Calculated properties

When gaseous Ru(allyl)2 (name: bis(allyl)ruthenium) is calculated with binary-encounter-Bethe (BEB) theory on Hartree-Fock orbitals with an ωB97M-V threshold (remark: not checked against measurements; a ground state's spin is unsure), the k_ion (Maxwellian electrons, k_BT = 2 eV) is 1.2e-15 m³/s.
We ran r2SCAN+rVV10 on antipolar orthorhombic (Pbca) HfO2 with Y on 6.25% of the cation sites, Gd on 6.25% of the cation sites and compensating vacancies on 3.12% of the O sites (stress-free, one quasi-random Hf28Y2Gd2O62 cell) (remark: not checked against measurements) and found that its shortest edge length of the pseudo-cubic unit cell is 5.056 Å, its intermediate pseudocubic lattice parameter is 5.112 Å and its maximum pseudocubic lattice parameter is 5.222 Å.
When the Mg-O pair (Mg on Mo's site and interstitial O) in Mo (Im-3m) (108-site supercell) is calculated with RPBE on rescaled r2SCAN geometries (remark: not checked against measurements; the interaction reaches far, so further shells and periodic images may matter; only an order of magnitude, with no vibrational entropy), the log₁₀ K_eq for the pairing reaction X + Y ⇌ XY at 100 °C (dilute limit, concentrations normalized per host atom) is 15.5 and the log₁₀ K_eq for the pairing reaction X + Y ⇌ XY at 400 °C (dilute limit, concentrations normalized per host atom) is 8.7.
When the band of the symmetric C-H stretch of CH2 bonded to C and Zn (one mode per cell) at the reacting site after the step O-H* + ZnEt2 → O-ZnEt* + C2H6 on InGaZnO4 (amorphous, surface OH: 6.9 nm⁻²) (cell area 1.2 nm²) is calculated with rev-vdW-DF2 (remark: not checked against measurements; one small patch, and a learned potential made the glass; the product may have lower forms), the IR band intensity per simulation cell (electric field along the surface normal) is 6.6 km/mol.
We ran PBE0-D3(BJ)/SMD//B3LYP-D4 on the oxidative attack of the ClO⁻ ion in water on the Si–Si bond of SiF2-Si at a (100)-type edge of the hydrogen-terminated Si10 cage model of silicon (concerted oxidation with 3 additional explicit waters, etchant concentration 1 mol L⁻¹) (remark: this method missed its lab check; the change with temperature is unreliable; rough, as its top isn't a saddle; only the oxidant's O transfer was searched, and its Cl transfer may be much faster) and found that its log10(k_Eyring/s⁻¹) per bond at 80 °C with 1 mol/L etchant is 4.7.
When an O atom (bonded to 1 Ga and 3 Zn; 3.81 Å from the defect) at interstitial H (charge +1; as a hydroxyl; nearest metals Zn at 2.5 Å, Ga at 2.5 Å, Zn at 2.5 Å, Zn at 2.6 Å and Zn at 2.7 Å) in amorphous Ga-Zn-O with Ga:Zn = 1:5 is calculated with LAK on r2SCAN geometries (remark: such values missed their lab check; a learned potential made the glass), the nuclear quadrupole coupling constant C_Q of ¹⁷O is -2.74 MHz.
When a 6-atom Pd cluster on bare β-Si3N4(0001) (no reaction with the surface) is calculated with rev-vdW-DF2 (remark: the same calculation in r2SCAN+rVV10 missed its lab check; a larger cell may hold a lower, longer shape; the surface is metastable, as it has a lower form; the flat form isn't level), the energy difference between heaped or upright and flat-lying structures (former minus latter) is 1.78 eV.
We ran r2SCAN ΔSCF on r2SCAN+rVV10 geometries on a C atom (bonded to 3 H and N; one of 6 alike) of intact adsorbed SiH(NMe2)3 on dehydrated a-SiO2 (strained, exposed Si sites, 1.4 free OH nm⁻²) (at a coverage of 0.69/nm²) (remark: not checked against measurements; one small patch, and a learned potential made the glass; the surface is metastable, as it has a lower form; at best metastable, as a reacted form is lower) and found that its C 1s CLS (ref.: C bonded to 3 H and N in SiH(NMe2)3 gas) is 0.90 eV, its initial-state contribution to the C 1s core-level shift relative to C bonded to 3 H and N in gas-phase SiH(NMe2)3 is 1.46 eV and its core-hole screening contribution to the carbon 1s shift relative to C bonded to 3 H and N in gaseous SiH(NMe2)3 is -0.56 eV.
We ran optB86b-vdW on r2SCAN geometries on vacancy-assisted Y migration in titanium silicon carbide (P63/mmc) (substituting for Si, as a complex with a vacant Si site) (remark: not checked against measurements; activation energies built on it missed their lab check) and found that its migration energy in the (001) plane is 0.94 eV and its highest saddle-point energy for solute jumps, relative to the most stable solute–vacancy pair is 0.94 eV.
When the reaction OH* + aniline → NHPh* + H2O (surface group's replacement) on hydroxylated hexagonal La2O3(0001), with 10.0 OH per nm² (1.20 nm² cell) is calculated with HSE06-D3(BJ)//r2SCAN+rVV10 (remark: not checked against measurements; a higher saddle may lie on the way; a more strongly bound state lies off this path; the barrier may be largely the molecule's release from another site; the product isn't quite the equation's; the saddle covers only part of the step; the saddle may be that of another motion), the E_a from the adsorbed state is 0.83 eV and the energetic span δE, max(E_j − E_i) with state j after state i, desorption included is 1.41 eV.
We ran RPBE//rev-vdW-DF2 on the reaction Ru(acac)2(CO)2* → Ru(CH3C(O)CC(CH3)O)(acac)(CO)2* + H* on Al-terminated RuAl(100) precovered with 22.3 Ru per nm² (1.61 nm² cell, acac: acetylacetonate) (remark: the program warned about an electronic state; the search may have missed a lower arrangement of the layer) and found that its transition-state energy relative to the adsorbed reactant is 0.88 eV and its TS energy vs. gas-phase reactant is -0.83 eV.
When cleavage fracture on a (0001) plane decorated with In_Ru substitutional defects in ruthenium (P63/mmc) (In areal density 3.95 nm⁻², i.e. 1 per 4 in-plane primitive cells, uncharged cell, interlayer spacing 2.13 Å at the cut) is calculated with DFT (r2SCAN) (remark: r2SCAN probably overstates the clean faces' magnetism), the decohesion stress at 2.2 Å opening without atomic relaxation is 6.00 GPa.